Calculated properties

Formula & Space group & Case & Functional & Remark & Result \\
\hline
rhombohedral ZnNiLa$_2$ & R3m, rhombohedral & - & PBEsol & - & volume 24 Å³ per atom \\
rhombohedral ordered In$_{0.5}$Al$_{0.5}$P$_{0.25}$Sb$_{0.75}$ & R3m, rhombohedral & - & HSE06 & - & heat of formation -0.2 eV per atom \\
trigonal ordered Cd$_{0.75}$Hg$_{0.25}$S$_{0.25}$Te$_{0.75}$ & P3m1, trigonal & - & TASK & - & direction-averaged hole mass m$_h$ (harmonic mean) 0.245 m_e \\
Ni3IrCo4 & C222 & - & r2SCAN+rVV10 & - & volume 11 Å³ per atom \\
AlNb2MoW2 & C2/m & - & HSE06 & - & bulk elastic modulus 229 GPa \\
Mg2ZnS2Se & Cmc21 & - & HSE06 & - & elastic Debye temperature θ$_D$ 317.4 K \\
tetragonal GaPt$_2$Ti$_2$Sb & I-42d, tetragonal & - & HSE06 & - & calculated band-gap energy 1.4 eV \\
hexagonal AlW$_2$C & P6$_3$/mmc, hexagonal & -0.75% isotropic strain within the (10-10) plane & PBEsol & without LO-TO splitting & top zone-centre optical mode 709 cm^-1 \\